Simulation summary

## hexagonal Mg<sub>4</sub>IrNiIn<sub>2</sub> [#187], aluminum atom occupying a magnesium lattice site (next to 3 In, 3 Ir, 4 Mg and 1 Ni), 6.25% Al
DFT-r2SCAN results
density of states within about 0.4 eV of the Fermi energy: 0.432 states/eV per atom

## MgLaYAl [F-43m], Ce substituting for La, 1 in 8
DFT-PBEsol results
density of states within about 0.4 eV of the Fermi energy: 0.964 states/eV per atom
spin polarization near the Fermi level: 14.53 %
net spin magnetisation per cell: 0.650 μ_B
maximum atom-resolved spin moment: 0.536 μ_B

## orthorhombic Ni<sub>5</sub>Ag<sub>3</sub> [#69]
DFT-r2SCAN results
density of states within about 0.4 eV of the Fermi energy: 0.961 states/eV per atom
spin polarization near the Fermi level: -67.44 %
maximum atom-resolved spin moment: 0.660 μ_B

## La2Ni3P4 [P-4m2], Co substituting for Ni (site 3 of 3), 1 in 12
DFT-r2SCAN results
density of states within about 0.4 eV of the Fermi energy: 0.431 states/eV per atom

## monoclinic La<sub>5</sub>Ti<sub>2</sub>O<sub>12</sub> [#12], neutral titanium-site vacancy, 38-atom cell
DFT-PBEsol results
density of states within about 0.4 eV of the Fermi energy: 1.017 states/eV per atom

## inverse perovskite Ce<sub>3</sub>AlC
DFT-PBEsol results
density of states within about 0.4 eV of the Fermi energy: 2.854 states/eV per atom
spin polarization near the Fermi level: 23.15 %
maximum atom-resolved spin moment: 0.291 μ_B

## A15 V<sub>3</sub>Pd, zinc atom occupying a vanadium lattice site, 16.7% Zn
MVS results
density of states within about 0.4 eV of the Fermi energy: 1.004 states/eV per atom

## orthorhombic Hf<sub>2</sub>CoGe<sub>2</sub> [#65], iridium atom occupying a cobalt lattice site, 1 in 6
DFT-HSE06 results
density of states within about 0.4 eV of the Fermi energy: 0.324 states/eV per atom

## monoclinic Ti<sub>5</sub>Se<sub>8</sub> [#12], bromine atom occupying a selenium lattice site (site 3 of 3), 1 in 16
DFT-PBEsol results
density of states within about 0.4 eV of the Fermi energy: 0.667 states/eV per atom

## cubic Ti<sub>4</sub>N [#221]
r²SCAN+D3(BJ)-ATM results
density of states within about 0.4 eV of the Fermi energy: 0.935 states/eV per atom

## B2 PdCu [Pm-3m], Ir substituting for Pd, 1 in 16
BEEF-vdW results
remark: doubtful: the average over energy may be far from the value at the Fermi level itself, and can even change the other way
density of states within about 0.4 eV of the Fermi energy: 1.069 states/eV per atom

## B1 ZrC, gadolinium atom occupying a zirconium lattice site, 1 in 16
DFT-PBEsol results
density of states within about 0.4 eV of the Fermi energy: 0.175 states/eV per atom
spin polarization near the Fermi level: -0.23 %
net spin magnetisation per cell: 6.93 μ_B
maximum atom-resolved spin moment: 6.834 μ_B

## tetragonal TaTi<sub>4</sub>C<sub>5</sub> [#87], neutral titanium-site vacancy, 30-atom cell
DFT-HSE06 results
density of states within about 0.4 eV of the Fermi energy: 0.211 states/eV per atom

## tetragonal Zr<sub>5</sub>GaSn<sub>2</sub> [#140]
BEEF-vdW results
density of states within about 0.4 eV of the Fermi energy: 0.974 states/eV per atom

## Pt7Cu [Fm-3m]
DFT-HSE06 results
density of states within about 0.4 eV of the Fermi energy: 0.854 states/eV per atom

## rhombohedral Y<sub>8</sub>GeSe<sub>3</sub>S<sub>3</sub> [#166]
r²SCAN+D3(BJ)-ATM+SOC results
density of states within about 0.4 eV of the Fermi energy: 0.405 states/eV per atom

## SrMg9Pd3 [P-1], neutral Mg vacancy (next to 7 Mg and 3 Pd), 26-atom cell
DFT-r2SCAN results
density of states within about 0.4 eV of the Fermi energy: 0.435 states/eV per atom

## cubic Ir<sub>4</sub>Cu<sub>3</sub>O<sub>12</sub> [#204], rhodium atom occupying an iridium lattice site, 1 in 8
DFT-HSE06 results
remark: doubtful: the cell isn't fully relaxed
density of states within about 0.4 eV of the Fermi energy: 0.099 states/eV per atom
spin polarization near the Fermi level: -93.18 %
net spin magnetisation per cell: 18 μ_B
maximum atom-resolved spin moment: 0.857 μ_B

## Au6AgSn [P-6m2], neutral H interstitial, 24-atom cell
SOGGA11 results
density of states within about 0.4 eV of the Fermi energy: 0.287 states/eV per atom

## β-MoGe<sub>2</sub> [#139], lead atom occupying a germanium lattice site, 1 in 18
r²SCAN+rVV10 results
remark: doubtful: the average over energy may be far from the value at the Fermi level itself, and can even change the other way
density of states within about 0.4 eV of the Fermi energy: 0.211 states/eV per atom

## BaSrMgIn [F-43m]
DFT-HSE06 results
density of states within about 0.4 eV of the Fermi energy: 0.687 states/eV per atom

## tetragonal PdZn<sub>8</sub> [#139], lithium atom occupying a zinc lattice site (next to 2 Pd and 10 Zn), 1 in 24
WC results
density of states within about 0.4 eV of the Fermi energy: 0.243 states/eV per atom

## ZrNb2P [Cmcm]
v2-sregTM results
density of states within about 0.4 eV of the Fermi energy: 0.523 states/eV per atom

## trigonal Ni<sub>2</sub>AgTe<sub>3</sub> [#164], neutral silver-site vacancy, 36-atom cell
DFT-HSE06 results
density of states within about 0.4 eV of the Fermi energy: 0.198 states/eV per atom

## tetragonal Y<sub>2</sub>Pt<sub>3</sub>AlSi<sub>4</sub> [#115], scandium atom occupying an yttrium lattice site, 1 in 8
DFT-r2SCAN results
density of states within about 0.4 eV of the Fermi energy: 0.261 states/eV per atom

## cubic TiIr<sub>7</sub> [#225]
MS-B86bl results
density of states within about 0.4 eV of the Fermi energy: 0.747 states/eV per atom

## hexagonal Nb<sub>3</sub>Se<sub>4</sub> [#176], arsenic atom occupying a niobium lattice site, 1 in 12
AM05 results
density of states within about 0.4 eV of the Fermi energy: 0.463 states/eV per atom

## Ta5Ti3C8 [R3m], Nb substituting for Ta (site 3 of 5), 6.67% Nb
DFT-HSE06 results
density of states within about 0.4 eV of the Fermi energy: 0.229 states/eV per atom

## hexagonal CaLa<sub>2</sub>Ag<sub>6</sub> [#191], neutral native silver interstitial, 27-atom cell
DFT-HSE06 results
density of states within about 0.4 eV of the Fermi energy: 0.546 states/eV per atom

## tetragonal IrPt<sub>2</sub>Al<sub>3</sub> [#139], neutral aluminum-site vacancy (next to 4 Al, 4 Ir and 4 Pt), 24-atom cell
r²SCAN+D3(BJ)+SOC results
remark: doubtful
density of states within about 0.4 eV of the Fermi energy: 0.220 states/eV per atom

## hexagonal Ti<sub>4</sub>ZnN<sub>3</sub> [#194], bismuth atom occupying a titanium lattice site (6-fold site), 12.5% Bi
DFT-r2SCAN results
density of states within about 0.4 eV of the Fermi energy: 0.425 states/eV per atom

## monoclinic Te<sub>3</sub>As<sub>4</sub> [#12]
HSE06+D3(BJ) results
density of states within about 0.4 eV of the Fermi energy: 0.133 states/eV per atom